First-principles data

[rSCAN] Ba4SiGeTe8 (space group Pm) (remark: doubtful: it includes the strain energy of another functional's geometry): Ba2SiTe4–Ba2GeTe4 mixing energy (P21/m endmembers as reference) = 0.493 meV atom⁻¹